| crystal | symmetry | theory | remark | result |
|---|---|---|---|---|
| InAs0.875Sb0.125/In0.1875Al0.8125As0.5625Sb0.4375 on In0.75Al0.25As(001) | - | HSE06 + spin-orbit coupling | - | valence band lineup (InAs0.875Sb0.125 measured from In0.1875Al0.8125As0.5625Sb0.4375) 0.260 eV; calculated bandgap of InAs0.875Sb0.125 0.139 eV |
| In0.4375Al0.5625P/Zn0.4375Cd0.5625S on Ge(110) | - | HSE06 + spin-orbit coupling | - | valence band lineup (In0.4375Al0.5625P measured from Zn0.4375Cd0.5625S) 0.787 eV; calculated bandgap of In0.4375Al0.5625P 2.20 eV; calculated bandgap of Zn0.4375Cd0.5625S 2.50 eV |
| trigonal GaPO4 (10-10) grown on ferroelectric orthorhombic HfO2 (210) | - | r2SCAN+rVV10 with HSE06 band edges | - | valence band lineup (GaPO4 measured from HfO2) -3.53 eV; conduction band lineup (GaPO4 measured from HfO2) -2.85 eV |
| Fm-3m NaF(100) on I4/mmm Na4OI2(001) | - | r2SCAN+rVV10 | - | work of separation 0.225 J/m2; minimum interfacial distance 2.58 Å; interfacial dipole -0.540 eV |
| MoSi2 on BeTe(110) | - | r2SCAN with HSE06 band edges | this method failed a lab check: a barrier's change between two contacts on one III–V crystal; this method failed a lab check: a barrier's change between two nitrides or other such compounds on Si or Ge | n-type barrier height 1.79 eV; p-type barrier height 0.620 eV |
| P-3m1 CaO2H2(0001) on P63/m Ca5P3O12F(0001) | - | r2SCAN+rVV10 with HSE06 band edges | - | valence band lineup (CaO2H2 measured from Ca5P3O12F) -0.147 eV; conduction band lineup (CaO2H2 measured from Ca5P3O12F) -1.55 eV |
| face-centered cubic Au (110) grown on rhombohedral perovskite CsGeI3 (11-20), lattice match 2 | - | r2SCAN+rVV10 | this method failed a lab check: work of separation | work of separation 0.569 J/m2 |
| tetragonal Ba3In2O6 (001) grown on cubic PbS (100) | - | r2SCAN+rVV10 with HSE06 band edges | - | valence band lineup (Ba3In2O6 measured from PbS) -2.26 eV; conduction band lineup (Ba3In2O6 measured from PbS) -0.592 eV |
| P6/mmm NbAu2(11-20) on Fd-3m C(100) | - | r2SCAN+rVV10 with HSE06 band edges | this method failed a lab check: a barrier's change between two metals on one substrate | n-type barrier height 4.10 eV; p-type barrier height 1.20 eV |
| tetragonal Fe11Co7Al2 | P4/mmm | DFT (r2SCAN) | - | formation energy per atom -0.22 eV atom⁻¹ |
| Fm-3m NaBr(110) on P63/m Ba4Ta2O9(10-10) | - | r2SCAN+rVV10 with HSE06 band edges | - | valence band lineup (NaBr measured from Ba4Ta2O9) -0.499 eV; conduction band lineup (NaBr measured from Ba4Ta2O9) -0.762 eV |
| Pm-3m Ba3SnO(100) on C2/m Ni3Sn4(100) | - | r2SCAN+rVV10 | - | minimum interfacial distance 2.47 Å |
| Fm-3m NaCl(110) on R-3m CuAlO2(01-12) | - | r2SCAN+rVV10 with HSE06 band edges | - | valence band lineup (NaCl measured from CuAlO2) -2.41 eV; conduction band lineup (NaCl measured from CuAlO2) 0.781 eV |
| Ni(001) on Ca-ended CaZrO3(010) (orthorhombic perovskite structure) | - | r2SCAN+rVV10 | - | interfacial distance 2.20 Å |
| cubic CdF2 (111) grown on monoclinic PrNbO4 (22-1) | - | r2SCAN+rVV10 with HSE06 band edges | 4f levels left out | valence band lineup (CdF2 measured from PrNbO4) -1.74 eV; conduction band lineup (CdF2 measured from PrNbO4) -1.75 eV |
| Im-3m Ta(100) on Fm-3m MgO(100) | - | r2SCAN+rVV10 | - | minimum interfacial distance 2.44 Å; interfacial dipole 2.42 eV |
| B2 NdCd (111) grown on hexagonal Pm (0001) | - | r2SCAN+rVV10 | - | work of separation 1.93 J/m2; minimum interfacial distance 3.01 Å; contact potential difference 0.298 eV |
| orthorhombic Cr3C2 (001) grown on trigonal MgO2H2 (0001) | - | r2SCAN+rVV10 | - | minimum interfacial distance 2.11 Å; interfacial dipole 2.87 eV |
| trigonal Al5WO9 | P-3 | DFT (r2SCAN) | - | V/N 8.9 Å^3/atom |
| hexagonal AlN (11-20) grown on cubic CuCl (110) | - | r2SCAN+rVV10 | - | work of separation 1.26 J/m2; minimum interfacial distance 1.93 Å; interfacial dipole -1.16 eV |
| PtTeSe on PdS2 | - | HSE06 with r2SCAN's spin-orbit shift | - | calculated bandgap of PdS2 2.21 eV; calculated bandgap of PtTeSe 1.13 eV |
| tetragonal Mg2Pd8P | P4/mmm | DFT (r2SCAN) | - | density ρ 9.29 g/cm^3; E_hull (compound itself excluded from the hull) 6 meV/atom; energy of cohesion 4.15 eV atom⁻¹; N(EF) 0.44 per eV per atom |
| F-43m GaSb(110) on P-3m1 BaMg2Bi2(0001) | - | r2SCAN+rVV10 with HSE06 band edges | - | valence band lineup (GaSb measured from BaMg2Bi2) -0.160 eV; conduction band lineup (GaSb measured from BaMg2Bi2) -0.116 eV |
| cubic TiC (100) grown on cubic HfN (100) | - | r2SCAN+rVV10 | - | work of separation 4.70 J/m2; minimum interfacial distance 2.17 Å; contact potential difference 2.47 eV |
| tetragonal BaLaFe2O5 | P4/mmm | DFT (r2SCAN) | - | formation energy per atom -2.51 eV atom⁻¹ |
| cubic NaBr (100) grown on hexagonal LiO (10-12) | - | r2SCAN+rVV10 | - | work of separation 0.532 J/m2; minimum interfacial distance 2.23 Å; interfacial dipole -0.339 eV |
| cubic GaAs (110) grown on orthorhombic Sr3GeO (100) | - | r2SCAN+rVV10 with HSE06 band edges | - | valence band lineup (GaAs measured from Sr3GeO) -0.851 eV; conduction band lineup (GaAs measured from Sr3GeO) -0.203 eV |
| Im-3m Mo(110) on Fm-3m TiN(100) | - | r2SCAN+rVV10 | - | work of separation 2.62 J/m2; minimum interfacial distance 2.17 Å; contact potential difference 1.93 eV |
| face-centered cubic Au (111) grown on cubic ZnS (111)A | - | r2SCAN+rVV10 | - | minimum interfacial distance 2.33 Å; interfacial dipole -0.163 eV |
| P4/mmm TiAl(110) on I4/mmm SnF4(001) | - | r2SCAN+rVV10 | this method failed a lab check: work of separation | work of separation 3.52 J/m2 |
| SiO2/HfO2 (amorphous, oxide dipole layer with Al/Pr = 50/50) | - | DFT (r2SCAN) | a learned potential made the glass | threshold voltage shift -0.302 V; additional thickness 2.37 Å; formation energy per cation from the crystalline oxide -0.098 eV |
| V (110) on a Sr-terminated SrZrO3 (101) substrate | - | r2SCAN+rVV10 with HSE06 band edges | - | n-type barrier height 0.779 eV |